Formula & Space group & Functional & Result \\
\hline
Sr2NiSbO6 & I4/m & r2SCAN+U & calculated direct gap E$_{g}$^dir 0.79 eV; calculated band-gap energy (incl. SOC) 0.34 eV \\
CaY2Sn2 & P4/mbm & r2SCAN & lightness (L*) 75; redness (a*) -2; CIELAB b* 1; chroma (C*$_{ab}$) 3 \\
Pm$_{2}$TbHoN$_{4}$ & #10 & r2SCAN & d$_{NN}$(Ho–N) 2.46 Å; d$_{NN}$(Tb–N) 2.47 Å; d$_{NN}$(Pm–N) 2.52 Å \\
In2GeTe6 & C2/c & r2SCAN+rVV10 & magnitude of C$_{Q}$(Ge) 17.6 MHz; position of the highest-frequency peak in the germanium NQR spectrum 2.91 MHz \\
Ba$_{2}$PuO$_{2}$(AsO$_{4}$)$_{2}$ & #12 & r2SCAN & volume magnetization μ$_{0M}$ 0.093 T \\
C$_{12}$H$_{8}$F$_{3}$N$_{3}$O & #2 & r2SCAN+rVV10 & d$_{NN}$(H–N) 1.02 Å; d$_{NN}$(C–H) 1.08 Å; d$_{NN}$(C–O) 1.23 Å; d$_{NN}$(C–N) 1.33 Å; d$_{NN}$(C–F) 1.34 Å; closest C–C contact distance 1.38 Å \\
Y$_{2}$ScGa$_{9}$ & #123 & r2SCAN & plasma frequency 6.38 eV; RMS Fermi velocity 8.27 ×10⁵ m/s; product of resistivity and mean free path 10.8 ×10⁻¹⁶ Ω m²; smallest intraband plasma frequency 6.36 eV; maximum plasma frequency 6.39 eV; ρλ along the most favorable axis 10.7 ×10⁻¹⁶ Ω m² \\
La$_{3}$IrGa$_{3}$ & #12 & r2SCAN & D(E$_{F}$) with spin-orbit interaction 0.77 per eV per atom \\
ScV2O4 & I41/amd & r2SCAN+U & per-atom electron population of the occupied Sc(3d) states 1.3; band center ε_3d − E$_{F}$ of occupied Sc states -5.61 eV; per-atom electron population of the occupied V(3d) states 3.3; band center ε_3d − E$_{F}$ of occupied V states -2.40 eV; per-atom electron population of the occupied O(2p) states 5.0; band center ε_2p − E$_{F}$ of occupied O states -5.41 eV \\
Ba5Bi5O13 & C2 & r2SCAN+SOC & spin splitting of the valence band 93 meV; valence-band spin-splitting coefficient α 0.84 eV Å; spin-splitting energy ΔE (CB) 110 meV; spin-splitting coefficient α$_{CB}$ 1.0 eV Å \\
V$_{8}$Cr$_{2}$Co & #12 & r2SCAN & magnitude of C$_{Q}$(Co) 19.1 MHz; position of the highest-frequency peak in the cobalt NQR spectrum 3.97 MHz \\
cubanite (CuFe2S3) & Pnma & r2SCAN & splitting between the top valence band and the next same-spin band 0.00 eV \\